{"compound": "Ti3Br2Cl4", "space_group": "P1", "method": "r2SCAN+D3(BJ)", "volume per atom [Å3/atom]": 20.3}